Simulation summary

Compound	Symmetry	Case	Method	Remark	Result
aqueous HO2⁻ oxidizing the Si-Si bond of the silicon model cluster SiH3-SiH3	-	1 M etchant, +4 explicit H2O, multi-step oxidation	PBE0-D3(BJ)/SMD//B3LYP-D4	this method missed its lab check	largest free energy barrier at 25 °C measured from the reactants or any preceding minimum 51.1 kJ mol⁻¹; per-bond log10 TST rate (rate in s⁻¹) for 1 M etchant at T = 25 °C 3.8
alpha-quartz silica	P3221, No. 154	Zr dopant on a Si site adjacent to a Zr dopant on a Si site, charge +1, spin 1/2, about C1 symmetry, nucleus: Zr with 4 O at 1.91 to 2.10 Å, part of the defect, 2.1 Å from the atom with the most spin	DD-PBE0 on HSE06 geometries	the isotropic part is numerically unsure by about 3 MHz; the isotropic part lacks core polarization	a_iso(⁹¹Zr) 17.9 MHz